Simulation summary

Formula	Space group	Case	Method	Remark	Result
ordered Hf0.5Ti0.5Si	Pmmn, #59	-	MACE-MPA-0 (machine-learned potential)	-	formation enthalpy -0.5 eV per atom
AgAl	P-6m2	+0.8% biaxial strain in the (0001) plane	EAM (force field)	doubtful: it relaxed to a cell whose proportions differ from the given one's by over 8%; without LO-TO splitting	highest-frequency Γ mode without LO–TO splitting 245 cm^-1
Li3NbS4	P-43m, #215	-	PBE	-	shear modulus (VRH average) 6.74 GPa; VRH-averaged elastic modulus E 16.94 GPa; C11 31.28 GPa; C12 1.79 GPa; C44 3.74 GPa
Sr2TiSnO6	P4/mmm, #123	at a pressure of 16 GPa	LDA	-	computed smallest direct gap 3.362 eV
Cu3Au-type PtNi3	-	-	PBEsol	-	DOS within ~0.2 eV of EF 1.628 states/eV per atom; average Fermi velocity 2.562 10⁵ m/s; spin polarisation in the vicinity of the Fermi level -69.85 %; largest on-site spin moment 0.779 μB
WCoIr	Imma, #74	-	r2SCAN	-	magnetic moment 0.5 μB per atom
ordered Mg0.5Cd0.5Te	R3m, #160	using the MgZnTe2 cell parameters	BLYP	-	computed bandgap 1.4 eV
Al3AsSb2	P3m1, #156	-	r2SCAN+rVV10	-	formation enthalpy -0.3 eV per atom
LuYO3	P3m1, #156	using the LaYO3 cell parameters	MS2	-	computed bandgap 3.8 eV
TaNb2N3	Amm2, #38	uniaxially strained by +4.5% along [010]	PBEsol	-	DOS within ~0.2 eV of EF 0.077 states/eV per atom; energy difference ΔE with respect to the unstrained lattice 32.16 meV atom⁻¹; uniaxial stress (tension positive) 21.42 GPa
lithium iridate	C2/m, #12	uniaxially strained by +3% along [001]	AM05	-	magnetic moment 0.2 μB per atom
MoVSe4	Pc, #7	-	PBE	-	magnetic moment 0.2 μB per atom
ZrPbH3	Cmcm	-	PW91	-	DOS within ~0.2 eV of EF 0.204 states/eV per atom
ordered InP0.8As0.2	R3m, #160	-	PBEsol	-	lowest optical-branch frequency at the BZ center (negative for an imaginary mode) 34.42 cm^-1
ordered Ga0.2Al0.8P0.8As0.2	R3m, #160	-	r2SCAN	-	lowest optical-branch frequency at the BZ center (negative for an imaginary mode) 60.79 cm^-1; mean high-frequency relative permittivity 7.899; polarization-averaged long-wavelength refractive index 2.811; optical birefringence (extraordinary minus ordinary) -0.007
ordered Ge1.5Si1.5N4	R3, #146	-	PBE	doubtful	hole conductivity effective mass (directional harmonic mean) 1.499 m₀